HSE06+D3(BJ) predicts that Br2 F1 K1 Sn1 (P21/m) has a calculated widest gap near the Fermi level of 3.686 eV and a calculated gap between filled and empty levels of 3.686 eV.
HSE06 predicts that a neutral V_Si center (8-fold site) in Sc3 Si5 (P1) (32-atom supercell) has a density of states within about 0.4 eV of the Fermi level of 0.297 states/eV per atom.
HSE12s predicts that the (100) face of ordered Mg0.4Cd0.6S (I-4m2) (6.1 Å slab) has an electron affinity of 3.45 eV.
rVV10 predicts that a sheet of PtPdTe3Se (remark: doubtful) has a work function of 5.37 eV.